monoclinic InTe$_4$Zr$_2$ (No. 10); r2SCAN; magnetization M: 0.00 μ_B/atom